Simulation summary

DFT (r2SCAN) run on Gd2O3 (#167) finished: theoretical energy gap = 4.45 eV; vs measured: Gd2O3 (bixbyite, Ia-3): band gap 5.3 eV
r2SCAN+rVV10 run on Li2ScInCl6 (#148) finished: effective mass of holes in the a–b plane = 1.8 m₀, hole eff. mass (c direction) = 0.65 m₀
r2SCAN+rVV10 run on CdC5ONH5Cl2 (#15) finished: hole mass 7° off the bc-plane normal = 1.6 m₀, hole effective mass along b = 17 m₀, hole eff. mass (7° from c) = 25 m₀
DFT (r2SCAN) run on TbPdAl (Pnma) finished: ρλ along the worst axis = 26.3 ×10⁻¹⁶ Ω m²
DFT (r2SCAN) run on Y2Ru4IrB4 (Fmmm) finished: E_form = -0.62 eV/atom
DFT (r2SCAN) run on HfRhPt (#194) finished: R at λ = 450 nm = 55 %, R at λ = 550 nm = 53 %, R at λ = 633 nm = 52 %, R at λ = 650 nm = 51 %
r2SCAN+rVV10 run on C15H9F5N2O2 (#2) finished: electron effective mass mn* (density of states) = 12 m₀, Nc at 300 K = 1.1e+21 cm⁻³, energy separation to the next conduction band = 0.00 eV, effective mass (holes) = 26 m₀, hole density-of-states effective mass = 15 m₀, Nv at 300 K = 1.5e+21 cm⁻³
r2SCAN+rVV10 run on cubic K3Sb finished: average QTAIM charge of K = 0.70 e, average QTAIM charge of Sb = -2.11 e